{"compound": "cubic rhodium copper silicide (Rh2CuSi)", "space_group": "Fm-3m, no. 225", "system": "Ru_Rh, sublattice concentration 1/16", "method": "PBEsol", "substitution energy [eV]": 0.72}
{"compound": "rhombohedral As14InTe20", "space_group": "R3, no. 146", "method": "rVV10", "lattice constant a [Å]": 11.07, "lattice constant c [Å]": 29.26}
{"compound": "theta-alumina", "system": "Cr_Al (6-fold site), sublattice concentration 1/12", "method": "GAM", "computed widest gap near the Fermi level [eV]": 2.287, "computed gap between filled and empty levels [eV]": 2.287, "measured": "undoped Al2O3 (θ, C2/m): band gap 7.4 eV"}
{"compound": "monoclinic silver palladium gold oxide (AgPd2AuO4)", "space_group": "P2/m, no. 10", "system": "Vac_O^0 (4-fold site), supercell size: 24 atoms", "method": "HSE06", "computed widest gap near the Fermi level [eV]": 0.566, "computed gap between filled and empty levels [eV]": 0.167}
{"compound": "rhombohedral InAl4P3Sb2", "space_group": "R3m, no. 160", "method": "PBEsol", "elastic constant C13 [GPa]": 36.43, "elastic constant C33 [GPa]": 130.9, "elastic constant C44 [GPa]": 29.24, "Poisson's ratio (Hill average)": 0.279, "Vickers hardness (empirical estimate) [GPa]": 5.167, "longitudinal speed of sound in a polycrystal [km/s]": 5.452}
{"compound": "La2AgCu3As4", "space_group": "C222", "system": "Ge substituting for As (site 2 of 3), 1 in 12", "method": "PBEsol", "remark": "doubtful", "substitution energy [eV]": 0.17}
{"compound": "monoclinic calcium molybdenum oxide (CaMo2O6)", "space_group": "C2/m, no. 12", "method": "PET-OMat-S (machine-learned potential)", "remark": "doubtful: it relaxed to a cell whose proportions differ from the given one's by over 8%", "elastic Debye temperature [K]": 377.6}
{"compound": "monoclinic YAg7Al5 intermetallic", "space_group": "C2, no. 5", "system": "Vac_Ag^0 (next to 5 Ag, 5 Al and 2 Y), 26-atom simulation cell, with respect to the elemental phases", "method": "HSE06", "remark": "doubtful: it includes the strain energy of another functional's geometry", "defect formation energy [eV]": 0.99}
{"compound": "Mg3Y3Pt2Al", "space_group": "P31m", "system": "neutral Pt vacancy, 54-atom cell", "method": "rSCAN", "density of states within about 0.4 eV of the Fermi level [states/eV per atom]": 0.664}
{"compound": "orthorhombic silver tin telluride (Ag2SnTe3)", "space_group": "Cmc21, no. 36", "method": "r2SCAN", "remark": "doubtful: the gap is so narrow that the bands may be inverted", "hole mass (harmonic mean over directions) [m_e]": 1.024}
{"compound": "tetragonal barium indium aluminum telluride (BaInAlTe4)", "space_group": "P4/nbm, no. 125", "method": "r2SCAN", "volume [Å³ per atom]": 38.2}
{"compound": "AsP", "system": "2D sheet", "method": "SOGGA", "ionization potential [eV]": 5.74}
{"compound": "monoclinic manganese palladium telluride (MnPdTe4)", "space_group": "C2/m, no. 12", "method": "PBEsol", "shortest distance between two atoms [Å]": 2.611}
{"compound": "rhombohedral magnesium yttrium copper germanide (Mg2YCu2Ge2)", "space_group": "R-3m, no. 166", "system": "As_Ge, sublattice concentration 1/14", "method": "LDA", "remark": "doubtful: it includes the strain energy of another functional's geometry", "substitution energy [eV]": 0.01}
{"compound": "PdAuIn2", "space_group": "Fm-3m", "system": "(110) surface, 9.4 Å film", "method": "rev-vdW-DF2", "computed band gap [eV]": 0.00}
{"compound": "monoclinic Al3GaSe2S2", "space_group": "Cm, no. 8", "method": "SCAN+rVV10", "energy of formation [eV per atom]": -0.82}